Computed values

When CsTl2SbCl6 in #146 is calculated with r²SCAN+rVV10, the average QTAIM atomic volume of Cs is 38.0 Å3, the average QTAIM atomic volume of Tl is 34.4 Å3, the average QTAIM atomic volume of Sb is 20.1 Å3 and the average QTAIM atomic volume of Cl is 34.4 Å3.

We ran r2SCAN on Sr7CaIr2O12 in R32 and found that its compression modulus is 110 GPa.

We ran r²SCAN+rVV10 on Ba3YTe4 in #65 and found that its visible transmittance T_vis at a film thickness of 10 nm is 90 %, its energy width ΔE of the hyperbolic window is 0.00 eV and its mean imaginary dielectric constant ε₂ due to interband transitions at wavelengths of 800 to 2500 nm is 0.89.

When La3Cu2 in I4/mmm is calculated with r2SCAN, the La–Cu nearest-neighbor distance is 3.12 Å.

When GdIn in P4/mmm is calculated with r2SCAN, the compression modulus is 58 GPa.

We ran HSE06 on Na2CuP2O7 in #15 and found that its largest unsigned sphere-projected magnetic moment among copper sites is 0.77 μ_B.

When RbBaUSe4 in #107 is calculated with HSE06, the theoretical lowest direct bandgap is 1.63 eV.

When Ce3Ga4Cl in #140 is calculated with r2SCAN, the density of states at the Fermi energy is 0.44 per eV per atom.

When CsK2Ag3Sb2 in #166 is calculated with r²SCAN+rVV10, the hole effective mass in the ab plane is 0.80 m_e and the hole mass parallel to the c-axis is 0.53 m_e.

We ran r2SCAN on Bi2CrO6 in Aea2 and found that its average QTAIM atomic volume of Bi is 17.7 Å3, its average QTAIM atomic volume of Cr is 6.7 Å3 and its average QTAIM atomic volume of O is 13.7 Å3.

When nickel dinitrate in #148 is calculated with r²SCAN+U, the theoretical lowest direct bandgap is 3.79 eV.

When Ag6Si in #123 is calculated with r2SCAN, the Ag–Si nearest-neighbor distance is 2.58 Å and the nearest-neighbour Ag–Ag distance is 2.89 Å.

When Y2GeCl8 in #12 is calculated with r²SCAN+rVV10, the average QTAIM atomic volume of Y is 14.0 Å3, the average QTAIM atomic volume of Ge is 16.3 Å3 and the average QTAIM atomic volume of Cl is 28.5 Å3.

When NdNi4Cd in #216 is calculated with r2SCAN, the elastic tensor component C11 is 200 GPa, the elastic tensor component C12 is 104 GPa and the elastic tensor component C44 is 64.9 GPa.

We ran r2SCAN on Li4Ba2GeSi in #25 and found that its interband transition threshold is 0.58 eV, its solar absorptance of an opaque sample is 57 %, its visible transmittance T_vis at a film thickness of 10 nm is 29 %, its energy width ΔE of the hyperbolic window is 0.00 eV and its mean imaginary dielectric constant ε₂ due to interband transitions at wavelengths of 800 to 2500 nm is 5.4.

We ran r2SCAN on Sc2PtZn in #123 and found that its volume-normalized absorption cross section of a small nanosphere in water (400–700 nm) is 24 μm²/μm³ and its volume-normalized absorption cross section of a small nanosphere in water (700–1350 nm) is 6.7 μm²/μm³.

We ran r2SCAN on Nb3Mo2Mn in #65 and found that its theoretical VBM–CBM gap is 0.0 eV.

We ran r2SCAN on Mg2RhGe2 in C2/m and found that its E_f is -0.4 eV atom⁻¹.

We ran r2SCAN on Ag2Au3F6 in #167 and found that its L* is 46, its redness (a*) is -2, its b* value is -8 and its chroma (C*ab) is 8.

We ran r2SCAN on Ca6Tl5Sn in #65 and found that its theoretical electronic band gap Eg with SOC included is 0.00 eV.

We ran HSE06 on Sr2PdP2 in #12 and found that its theoretical VBM–CBM gap is 0.0 eV.

When Ba5In2Sn5 in #12 is calculated with r2SCAN, the density of states at the Fermi energy is 0.19 per eV per atom.

We ran r2SCAN on SrMg6Cu6 in #71 and found that its n(Cu 3d) per atom summed over filled states is 9.8 and its centroid of the occupied Cu 3d PDOS (EF = 0) is -3.05 eV.

We ran r2SCAN on Ni2Pd5 in #139 and found that its cell volume per atom is 14 A^3/atom.